r²SCAN gives the (0001) surface plane of CrSi2-type WAl2 [P6_222] a vacuum work function of 4.42 eV. r²SCAN predicts that the (001) surface of CoPt [P4/nmm] has a vacuum work function of 5.26 eV. r²SCAN predicts that the (010) surface plane of Ca2Sc3HfO8 [Pmn2_1] has a vacuum work function of 3.41 eV. r²SCAN predicts that the (11-21) surface plane of Mo5Ga [P-3m1] has a vacuum work function of 4.22 eV.